Simulation summary

r²SCAN+rVV10 run on amorphous SiO2 with 4.1 OH per nm², reaction AsH3 → AsH2* + H* (with the H going to the surface's O, opening one of the surface's Si-O bonds), 1.45 nm² cell (remark: this method missed its lab check on barriers; one patch of a glass that a learned potential made; the slab has a lower form) finished: activation energy E_a referenced to the adsorbed state = 2.23 eV, ΔE‡ relative to the separated reactants = 1.81 eV
rev-vdW-DF2//r²SCAN+rVV10 run on Si(111), with one H on each top Si atom, etch step (*Si)SiH2F + HF(g) + H2O(g) → *SiH + H2O(g) + SiH2F2(g) (HF breaking the last Si-Si back bond, with H2O as the proton's relay), 1.15 nm² cell (remark: r2SCAN+rVV10 missed its lab check on barriers) finished: forward barrier from the adsorbed state = 0.98 eV, saddle-point energy relative to the separated-reactant asymptote = 0.21 eV, E_a,rev (from adsorbed products) = 1.74 eV